Computed values

orthorhombic CuNi2Ti in Pmmn, orthorhombic, (010) face, terminated by a half-occupied layer of Ni over TiCu / r2SCAN / outward relaxation of surface Ni atoms relative to the slab center: -0.26 angstrom
monoclinic Cr2NiSe4 in C2/m, monoclinic, (20-1) face, terminated by Se over Cr / r2SCAN / outward relaxation of surface Se atoms relative to the slab center: 0.03 angstrom
BaSr2GaO4F in I4/mcm, (100) surface, ending in Sr over 2 O / r2SCAN / outward relaxation of surface Sr atoms relative to the slab center: -0.08 angstrom
YCoAl2 in Cmcm, (100) surface, ending in YCoAl2 over YCoAl2 / r2SCAN / outward relaxation of surface Y atoms relative to the slab center: -0.10 angstrom / outward relaxation of surface Co atoms relative to the slab center: -0.12 angstrom / outward relaxation of surface Al atoms relative to the slab center: -0.04 angstrom
rock-salt BiY, (111) face, terminated by a half-occupied layer of Bi over Y / r2SCAN+rVV10 / outward relaxation of surface Bi atoms relative to the slab center: 0.05 angstrom
triclinic CN2O4Pr2Si in P-1, triclinic, (010) face, terminated by N over O / r2SCAN / outward relaxation of surface N atoms relative to the slab center: -0.35 angstrom
ZnAs2O4 in P21/c, (001) surface, ending in O over As2O / r2SCAN+rVV10 / outward relaxation of surface O atoms relative to the slab center: -0.03 angstrom
tetragonal C4TaTi4 in I4/m, tetragonal, (110) face, terminated by a half-occupied layer of Ta over TiC / r2SCAN / outward relaxation of surface Ta atoms relative to the slab center: -0.19 angstrom